Simulation summary

Q: What does revPBE give for ZrSi3O8 (P3m1) (remark: doubtful: it includes the strain energy of another functional's geometry)?
A: The energy of formation is -2.72 eV/atom.

Q: What does PBE+U give for Gd2Fe14Al3 (R-3m)?
A: The energy of formation is -0.10 eV/atom.

Q: What does DFT-LDA give for Cs4BiSbCl12 (P-3m1) (remark: doubtful: it includes the strain energy of another functional's geometry)?
A: The energy of formation is -1.54 eV/atom.

Task: estimate the MS2 result for CdZn5S6 (P3m1) (remark: doubtful: it includes the strain energy of another functional's geometry).
Answer: energy of formation -0.76 eV/atom